monoclinic HgZn2PI3 in #6 by DFT (LDA) -> reciprocal of the direction-averaged inverse hole effective mass 0.554 m₀
triclinic Sb3AsO4F4 in #1 by rVV10 (remark: doubtful) -> reciprocal of the direction-averaged inverse hole effective mass 1.218 m₀
rhombohedral Al3In4N7 in #160 by DFT-r2SCAN -> reciprocal of the direction-averaged inverse hole effective mass 0.458 m₀
trigonal CdBaO2 in #152 by BEEF-vdW (remark: doubtful) -> reciprocal of the direction-averaged inverse hole effective mass 4.277 m₀